HISS gives Y$_{6}$Al$_{2}$O(111) (Fm-3m) (21.8-Å-thick slab) a DOS within ~0.2 eV of E$_{F}$ of 0.799 states/eV per atom. DD-r2SCANH predicts that ilmenite-type ZnTiO$_{3}$ has a theoretical largest energy gap near the Fermi level of 5.359 eV and a theoretical energy separation between the highest filled and lowest empty states of 5.359 eV. Experimentally, ZnTiO3 (R-3) has a band gap of 3.1 eV. r²SCAN gives a neutral Sc vacancy in Y$_{3}$Sc$_{2}$ (R-3m) (35-atom supercell, Y-rich conditions) a ΔE$_{f}$ of 2.0 eV. r2SCAN+D3(BJ)-ATM gives a Ge-on-Sb substitution in La$_{3}$SbO$_{3}$ (C2/m) (16.7% Ge-doped) (remark: doubtful) a net μ$_{spin}$ per cell of 0.333 μB and a largest on-site spin moment of 0.078 μB. SCAN+rVV10 predicts that a Rh-on-Si substitution in ThSi2-type YSi$_{2}$ (I4$_{1}$/amd) (site fraction 1/20) has a DOS within ~0.4 eV of E$_{F}$ of 0.393 states/eV per atom. SevenNet-l3i5 (machine-learned potential) predicts that GaSn2Bi (I-42d) has a formation energy per atom of 0.1 eV/atom. HSE06 predicts that BeZn$_{3}$Te$_{4}$(100) (I-42m) (14.9-Å-thick slab) has an E$_{vac}$ − E$_{VBM}$ of 6.0 eV. r²SCAN predicts that Pb substituting for V in VCo3 (Pm-3m) (1 in 8) has an a of 3.509 Å, a mean dopant–neighbour distance over the 12 closest atoms of 2.582 Å and a per-atom volume change ΔV/V$_{0}$ of 2.891 %. r2SCAN+D3(BJ)-ATM predicts that a Te-on-Br substitution in NaIBr$_{2}$ (P6$_{3}$/mmc) (site fraction 1/16) has a theoretical largest energy gap near the Fermi level of 0.848 eV and a theoretical energy separation between the highest filled and lowest empty states of 0.000 eV. WC gives body-centered cubic Au a DOS within ~0.4 eV of E$_{F}$ of 0.247 states/eV per atom. GGA-PBEsol predicts that CaAg$_{2}$Zn$_{2}$(100) (I4/mmm) (8.3-Å-thick slab) has a surface energy σ of 0.9 J/m2. GGA-PBEsol predicts that BaCaMnCoO$_{5}$ (I4/mmm) has a magnetization M of 0.5 μB/atom.